Calculated properties

cubic BN (F-43m) with S on 6.25% of the N sites (5.3×10²¹ cm⁻³), periodic array of neutral dopants, at the undoped r2SCAN lattice, no spin-orbit coupling by LAK on r2SCAN geometries (remark: not checked against measurements) -> mean energy of the S d level in the conduction band (above the valence band edge) 7.85 eV, bottom of the S d level in the conduction band (above the valence band edge) 7.59 eV, top of the S d level in the conduction band (above the valence band edge) 8.15 eV, filling of the S d level in the conduction band 0.0 %, share on S of the S d level in the conduction band 34 %